Calculated properties

PW91 gives SrZrO3 in P4mm (remark: doubtful: it includes the strain energy of another functional's geometry) an energy relative to the Pm-3m structure of -5.77 meV/atom.
revTPSS gives PbZrO3 in P4mm an energy relative to the Pm-3m structure of -33.30 meV/atom.
WC gives CsPbBr3 in #140 (remark: doubtful: it includes the strain energy of another functional's geometry) an energy relative to the Pm-3m structure of -11.69 meV/atom.
LDA predicts that gray As in R-3m has an energy relative to the Pm-3m structure of -75.01 meV/atom.
PBE predicts that PbHfO3 in #99 (remark: doubtful: it includes the strain energy of another functional's geometry) has an energy relative to the Pm-3m structure of -10.22 meV/atom.
r2SCAN gives Ag3Bi in P-6m2 (remark: doubtful: it includes the strain energy of another functional's geometry) an energy relative to the Pm-3m structure of 107.9 meV/atom.
LDA gives CaSnO3 in #38 an energy relative to the Pm-3m structure of -31.90 meV/atom.
PBE predicts that cubic CaZrO3 in #221 (input structure: Cmmm, No. 65) has an energy relative to the Pm-3m structure of 0.00 meV/atom.
PBEsol gives NaNbO3 in #6 an energy relative to the Pm-3m structure of -7.40 meV/atom.
SevenNet-l3i5 (machine-learned potential) gives simple cubic Sn (initialized in the R-3m phase) an energy relative to the Pm-3m structure of 0.00 meV/atom.
PBEsol predicts that tetragonal PbTiO3 in P4mm has an energy relative to the Pm-3m structure of -17.79 meV/atom.
MACE-MPA-0+D3(BJ) (machine-learned potential) gives tetragonal BaTiO3 in P4mm an energy relative to the Pm-3m structure of -4.50 meV/atom.
LAK gives InWO3 in #221 (initialized in the R-3c phase) (remark: doubtful: it includes the strain energy of another functional's geometry) an energy relative to the Pm-3m structure of -0.33 meV/atom.
MACE-MPA-0 (machine-learned potential) gives tetragonal perovskite SrSnO3 an energy relative to the Pm-3m structure of -35.64 meV/atom.
r2SCAN predicts that LaAlO3 in #140 (remark: doubtful: it includes the strain energy of another functional's geometry) has an energy relative to the Pm-3m structure of -1.68 meV/atom.
PBEsol predicts that cubic BaSnO3 in Pm-3m (started as Amm2) has an energy relative to the Pm-3m structure of -0.01 meV/atom.